Simulation summary

| Crystal | Case | Theory | Remark | Result |
|---|---|---|---|---|
| oxygen interstitial (O_i) in amorphous Ga-Zn oxide with Ga:Zn = 2:1 | at a site where it rests at charge 0 as a peroxide ion, with O bonded to Ga at 1.96 Å, Zn at 2.02 Å, and O bonded to Zn at 1.98 Å, Ga at 1.98 Å, Fermi level at the conduction band minimum, against ½O2 | DFT-HSE06 | a learned potential made the glass; not checked against measurements, and a related check on crystals missed; one site in one model; includes a lasting rearrangement of the glass | charged-state formation energy (q = -2) -2.18 eV |
| Ti(CH3CH(CH3)O)3 adsorbed on Si/Ti-terminated C54-TiSi2(131) (axes a < b < c) | - | RPBE//rev-vdW-DF2 | the same calculation in rev-vdW-DF2 missed its lab check | formation energy ΔE_f with respect to solid titanium and gaseous CH₄, H₂O and H₂ 2.59 eV |
| interstitial H near the Si(001)/Al₂O₃ interface | 0.5 Å into the amorphous Al2O3 from interface 1, the upper (001) face of Si against Al2O3, bonded to 1 O at charge +1, bonded to 1 Al at charge -1, Fermi level at the VBM of Si, against H2 molecules | DFT-HSE06 | one site in one model; not checked against measurements | ΔH_f (q = -1) 1.68 eV |
| interstitial H near the interface of GeO2 on Ge(110) | 1.8 Å into the amorphous GeO2 from interface 2, bonded to 1 O at charge +1, bonded to 1 O at charge -1, Fermi level at the VBM of Ge, against H2 molecules | DFT-r2SCAN | one site in one model; the H stays a proton, with its electrons on the stack's own atoms; not checked against measurements | ΔH_f (q = 0) 0.76 eV; ΔH_f (q = -1) 1.09 eV |
| AlH(Me-amd) adsorbed on Al/Cu-terminated η2-CuAl(001) (axes b < c < a) | Me-amd: N,N'-dimethylacetamidinate | r2SCAN+rVV10//rev-vdW-DF2 | the same calculation in rev-vdW-DF2 missed its lab check | formation energy ΔE_f with respect to solid aluminum and gaseous CH₄, NH₃ and H₂ 2.28 eV |
| interstitial H near the Si(111)/Si₃N₄ interface | depth 0.6 Å in amorphous Si₃N₄ measured from interface 1, 1 N bonds in the +1 charge state, 1 Si bonds in the -1 charge state, E_F at VBM(Si), chemical potential from isolated H₂ | DFT-r2SCAN | one site in one model; its rebonding leaves an atom further out short of a bond; not checked against measurements | ΔH_f (q = 0) 1.46 eV |
| SiH3 adsorbed on Si-terminated tetragonal MoSi2(112) precovered with 6.5 I per nm² | 1.24 nm² cell | r2SCAN+rVV10//rev-vdW-DF2 | the same calculation in rev-vdW-DF2 missed its lab check on clean surfaces; the surface itself rearranges; the layer has a lower arrangement that the search missed | formation energy (reference species: SiH₄(g), H₂(g)) -0.01 eV; adsorption energy penalty vs. the clean surface (positive = weaker binding) 0.85 eV |
| In on the As site near the interface of HfO₂ on In-terminated InAs(001) | 8.2 Å into the InAs from interface 1, the upper cation-terminated (001) face of InAs against HfO2, at a site bonded to 4 In, Fermi level at the VBM of InAs, against tetragonal In and grey As | DFT-HSE06 | one site in one model; a hybrid's energy for a metal is a doubtful reference; not checked against measurements | ΔH_f (q = +1) 2.35 eV; ΔH_f (q = 0) 2.58 eV; ΔH_f (q = -1) 3.16 eV; ΔH_f (q = -2) 4.04 eV |
| F-doped amorphous Ga-Zn-O (one F_O, Ga:Zn = 1:1) | site: O, original coordination: 2 Ga (1.85, 1.89 Å) + 1 Zn (1.97 Å), Fermi level: CBM, reference states: ½F₂ and ½O₂ | DFT-HSE06 | a learned potential made the glass; not checked against measurements; one site in one model; includes a lasting rearrangement of the glass | charged-state formation energy (q = -1) 0.12 eV |
| H at an interstitial site in amorphous In-Sn-Zn oxide (In:Sn:Zn = 1:1:1 at. ratio) | site-averaged, E_F at the CBM, relative to ½H₂ | HSE06 (relaxed in HSE06) | a learned potential made the glass; not checked against measurements | charged-state formation energy (q = +1) -0.98 eV; E_form at charge -1 (only hydride sites included at charge -1) 1.40 eV |
| N on O's site near the interface of SiO2 on Si(001) | 0.5 Å into the amorphous SiO2 from interface 2, at a site bonded to 2 Si, Fermi level at the VBM of Si, against N2 molecules and O2 molecules | HISS | one site in one model; not checked against measurements | ΔH_f (q = 0) 4.84 eV; ΔH_f (q = -1) 5.03 eV |
| chlorine interstitial (Cl_i) in amorphous Ga-Zn oxide with Ga:Zn = 1:2 | site where the -1 charge state is a chloride anion, Cl coordinated to three Zn atoms at 2.35, 2.42 and 2.55 Å, E_F at the conduction band edge, with respect to 1/2 Cl₂ | HSE06 (relaxed in HSE06) | a learned potential made the glass; not checked against measurements; one site in one model | charged-state formation energy (q = -1) -1.78 eV |